| Formula | Case | Method | Remark | Indium-115 quadrupolar coupling C_Q [MHz] |
|---|---|---|---|---|
| amorphous InGaZnO4 (cooled at 270 K/ps) | In atom (bonded to 6 O; 3.04 Å from the defect) at interstitial H (charge -1; as a hydroxyl; nearest metals Ga at 2.3 Å, Ga at 2.6 Å, In at 2.9 Å, Ga at 2.9 Å and Zn at 3.0 Å) | HSE06 on r2SCAN geometries | such values missed their lab check, which had only other elements; a learned potential made the glass; metals trap two of the electrons, and in HSE06 such forms are almost never as stable as charge +1; includes a lasting rearrangement of the glass | 176 |